Simulation summary

1. ClSeY [Pmmn, orthorhombic]: MS2 (remark: doubtful: it includes the strain energy of another functional's geometry) E$_f$ -2.24 eV/atom
2. KGdTe2 [R-3m], +1.5% uniaxial strain along [1-100]: PBEsol+U+SOC largest local spin magnetic moment μ$_{spin}$ 6.850 Bohr magnetons, maximum absolute local orbital moment 0.004 Bohr magnetons
3. BiP$_3$Y$_4$ [Pm$\bar{3}$m, cubic], at 2 gigapascals: DFT-LDA V/N 22.9 Å³/atom
4. F$_6$Na$_2$U [Immm, orthorhombic]: r2SCAN-L E$_f$ -3.50 eV/atom
5. Mo$_6$PbSn [Pm$\bar{3}$, cubic]: RPA@r2SCAN E$_f$ 0.18 eV/atom
6. Ag$_3$Cu$_3$P$_2$S$_8$ [P1, triclinic]: DFT (PBEsol) V/N 18.6 Å³/atom
7. MnRu$_3$Sc$_2$ [P$\bar{3}$m1, trigonal]: PBEsol+DMFT largest long-lived d-shell local moment in the paramagnetic state 3.214 Bohr magnetons, largest instantaneous d-shell moment m$_{inst}$ 3.482 Bohr magnetons
8. FeY$_4$Zn$_3$ [P4/mmm, tetragonal]: PET-OMat-S (machine-learned potential) polycrystalline shear modulus in the Voigt-Reuss-Hill approximation 17.11 GPa, polycrystalline Young's modulus (Hill) 46.02 GPa, single-crystal elastic constant C11 81.90 GPa, single-crystal elastic constant C12 30.50 GPa, single-crystal elastic constant C13 34.75 GPa, single-crystal elastic constant C33 81.51 GPa
9. CoInNi$_2$Sb [P$\bar{6}$m2, hexagonal], +1.5% axial strain in the [1$\bar{1}$00] direction: PBEsol+DMFT largest long-lived d-shell local moment in the paramagnetic state 0.236 Bohr magnetons, largest instantaneous d-shell moment m$_{inst}$ 1.352 Bohr magnetons, quasiparticle mass enhancement 1/Z 1.482
10. BrN$_3$Pb [P2$_1$/m, monoclinic]: GW (G0W0@r2SCAN) onset of the high-absorption region (α ≥ 10/μm) 4.426 eV, reflectance at 589 nm 16.25 %, refractive index at a wavelength of 589 nm 2.350, imaginary refractive index (589 nm) 0.000, refractive index at a wavelength of 193 nm 2.369, imaginary refractive index (193 nm) 1.818
11. C$_4$H$_{12}$Cl$_2$CuN$_{20}$ [P4nc, tetragonal]: DFT-LDA magnetic moment 0.03 μB/atom
12. Al$_4$CoCu$_2$ [C2/m, monoclinic]: mBEEF calculated band gap 0.00 eV
13. Ca$_2$S$_3$Te$_2$Zn$_3$ [R3m, rhombohedral]: MACE-MPA-0 (machine-learned potential) V/N 28.7 Å³/atom
14. Cu2CdSnS2Se2 [Pc]: HSE06 hybrid DFT calculated band gap 0.99 eV
15. Cd$_3$PbS$_4$ [Pm, monoclinic]: DFT (PBEsol) V/N 26.6 Å³/atom
16. As$_3$Li$_4$PSr$_4$ [Pm, monoclinic]: DFT (PBEsol) V/N 22.2 Å³/atom
17. Pd$_3$Sc$_2$Y [P4/mmm, tetragonal], at 2.5 gigapascals: AM05 average DOS within approximately ±0.2 eV of the Fermi level 0.679 states/eV per atom
18. BiGe$_2$In$_3$Te$_8$ [Pm, monoclinic]: r2SCAN+rVV10 E$_f$ -0.26 eV/atom
19. HfSe$_2$Ta$_2$Te$_6$Ti [P1, triclinic]: rVV10 V/N 27.7 Å³/atom
20. Br$_8$C$_8$O$_2$Te$_2$ [P$\bar{1}$, triclinic]: MACE-MPA-0 (machine-learned potential) (remark: doubtful: it includes the strain energy of another functional's geometry) E$_f$ 0.03 eV/atom
21. Fe$_2$La$_9$Sn$_3$ [P$\bar{3}$m1, trigonal]: BLYP average DOS within approximately ±0.4 eV of the Fermi level 0.796 states/eV per atom
22. Mg$_2$Ni$_3$Si Laves phase, -1% axial strain in the [0001] direction: DFT (PBEsol) V/N 12.8 Å³/atom
23. Ca$_2$In$_2$Zn [C2/m, monoclinic]: SG4 V/N 26.1 Å³/atom
24. In5GaAs2Sb4 [Pm]: DFT (PBEsol) E$_f$ -0.01 eV/atom